DFT results

Calculations on marcasite-type FeSe2 (No. 58) (2 GPa) with HSE06 yield a theoretical direct gap E_g,dir of 2.222 eV.
Calculations on AuCuRb2C4 (No. 47) (1.5 GPa) with PBEsol yield a theoretical direct gap E_g,dir of 1.446 eV.